[DFT (LDA)] cubic PbTiO3 [Pm-3m] (remark: doubtful): CBM effective mass = 0.66 m_0
[PBE+D4] LuPO4 [P6222]: CBM effective mass = 0.53 m_0
[mBJ] Ge3N4 [P31c]: CBM effective mass = 0.31 m_0
[DFT-PBE] trigonal BaSr2Ti3O9 [P-3m1], -1% biaxial strain in the (0001) plane: CBM effective mass = 0.58 m_0
[PBE+D3(BJ)] monoclinic W2Mo2S5Se3 [Pm], -2.4% uniaxial strain along [100]: CBM effective mass = 0.69 m_0
[optB88-vdW] rhombohedral Ga4PAs3 [R3m]: CBM effective mass = 0.04 m_0 [observed: GaP0.25As0.75 (alloy, F-43m): electron mass 0.15 m_e (5.7e+18 carriers per cm³, 300 K, n-type, reflectivity and Faraday rotation)]
[PBE+D3] MgZnO2 [R-3m], +1.2% uniaxial strain along [0001]: CBM effective mass = 0.26 m_0
[DFT-PBEsol] K2MgHfO4 [C2/m], +2% uniaxial strain along [001]: CBM effective mass = 0.78 m_0